Computed values

[ωB97M-V//ωB97X-D3(BJ)] gaseous InBr3(NCMe), name: (acetonitrile)tribromoindium: In 5s character of the added electron's orbital in the dissociated anion = 37 %, Br 4p character of the added electron's orbital in the dissociated anion = 36 %, In 5p character of the added electron's orbital in the dissociated anion = 21 %, excess-electron MO character beyond the occupied free-atom AO shells in the dissociated anion = 6 %, ⟨r²⟩^(1/2) of the extra electron's orbital in the dissociated anion = 2.3 Å